First-principles data

DFT (r2SCAN) run on HfZr2PtAu2Al3 (space group Amm2), In dopant on an Au site, 1 in 8 finished: density of electronic states g(E) within roughly 0.4 eV on either side of the Fermi level = 0.339 states/eV per atom